First-principles data

Within WC, Cu5Co3 in Im-3m (remark: doubtful: it includes the strain energy of another functional's geometry) is found to have a formation energy per atom of 0.25 eV per atom. CsNbO3 in Amm2 was studied in MACE-MPA-0 (machine-learned potential), where its formation energy per atom equals -2.47 eV per atom. Within r²SCAN, chromium niobate (CrNbO₄) in Cmmm (remark: doubtful: it includes the strain energy of another functional's geometry) is found to have a formation energy per atom of -2.69 eV per atom. Within SevenNet-0 (machine-learned potential), Hf1 O6 Pb2 Zr1 in Fm3̄m is found to have a formation energy per atom of -2.50 eV per atom. Within LDA, O8 Ti1 Zr3 in P4/mmm is found to have a formation energy per atom of -3.61 eV per atom. Within LAK, zirconium nitride (ZrN) in P6₃/mmc is found to have a formation energy per atom of -1.50 eV per atom. As measured, ZrN (Fm-3m) has a formation enthalpy of -1.89 eV/atom (298 K). HfZrN2 in P-6m2 was studied in LDA, where its formation energy per atom equals -2.37 eV per atom. Within PET-OMat-S (machine-learned potential), N2 W1 Zr1 in P3̄m1 is found to have a formation energy per atom of -0.80 eV per atom. Within MACE-MPA-0 (machine-learned potential), Co2 Pd1 Si6 in Immm is found to have a formation energy per atom of -0.39 eV per atom. Within PBE, Hf1 O4 W1 in P4/mmm (remark: doubtful: it includes the strain energy of another functional's geometry) is found to have a formation energy per atom of -2.39 eV per atom. Ca1 Te2 Zn1 in R3̄m was studied in PBE, where its formation energy per atom equals -0.82 eV per atom. Ni1 Pd1 in C2/m was studied in PBEsol (remark: doubtful: it includes the strain energy of another functional's geometry), where its formation energy per atom equals 0.06 eV per atom. C2 Cr4 P1 Pd1 in I4/mcm was studied in PBE, where its formation energy per atom equals 0.16 eV per atom. Within PBEsol, Co1 Ge2 Pd1 Si2 in R3̄m is found to have a formation energy per atom of -0.34 eV per atom. Within PBE, Ge1 Ni1 Pt1 Si1 in Pm is found to have a formation energy per atom of -0.47 eV per atom. Within r²SCAN, Bi2 I1 O4 Pr1 in P4/mmm (remark: doubtful: it includes the strain energy of another functional's geometry) is found to have a formation energy per atom of -2.09 eV per atom. In1 O3 Sc1 in P3m1 was studied in PBE+D3(BJ), where its formation energy per atom equals -2.41 eV per atom. Within PBE, Hf5 N6 Zr1 in P3̄m1 is found to have a formation energy per atom of -1.76 eV per atom. Within r²SCAN, As2 Bi1 O10 Ta1 in Pm (remark: doubtful: it includes the strain energy of another functional's geometry) is found to have a formation energy per atom of -1.39 eV per atom. Within PBEsol, A15 Zr₃Sn is found to have a formation energy per atom of -0.43 eV per atom. Sn5SSe2Te2 in Cm was studied in PBE (remark: doubtful: it includes the strain energy of another functional's geometry), where its formation energy per atom equals -0.33 eV per atom. L12 TaRh₃ was studied in PBEsol, where its formation energy per atom equals -0.62 eV per atom. Within RPBE, WMoO4 in Pnc2 is found to have a formation energy per atom of -1.78 eV per atom. Within PBE, Cu1 Pt1 Sc2 V2 in P4/mmm (remark: doubtful: it includes the strain energy of another functional's geometry) is found to have a formation energy per atom of -0.12 eV per atom. Within PET-MAD-S 1.6 (machine-learned potential), Cd5 Mg1 Te6 in C2/m is found to have a formation energy per atom of -0.51 eV per atom. Within SevenNet-l3i5 (machine-learned potential), Ge3 O8 Sn5 in P4mm (P4mm-ordered, unlike-pair fraction 50%) (remark: doubtful: it includes the strain energy of another functional's geometry) is found to have a formation energy per atom of -1.17 eV per atom. diniobium carbide (Nb₂C) in Pbcn was studied in PBE, where its formation energy per atom equals -0.56 eV per atom. When Nb2C (Mo2C type, hexagonal, P63/mmc) is measured, the formation enthalpy is -190 kJ/mol (298 K). GaAlSeS in P3m1 was studied in PBEsol (remark: doubtful: it includes the strain energy of another functional's geometry), where its formation energy per atom equals -0.68 eV per atom. PdNi3Al4 in P4/mmm was studied in optB88-vdW, where its formation energy per atom equals -0.70 eV per atom. Within PBEsol, titanium phosphide (TiP) in P6̄m2 is found to have a formation energy per atom of -1.07 eV per atom. Measurements on TiP (P63/mmc) find a formation enthalpy of -282.8 kJ/mol (298 K, relative to red phosphorus). Cd2 O5 Sn1 Zn1 in P3m1 was studied in rev-vdW-DF2, where its formation energy per atom equals -1.17 eV per atom. A sheet of tin selenide (SnSe) was studied in PBEsol, where its formation energy per atom equals -0.35 eV per atom.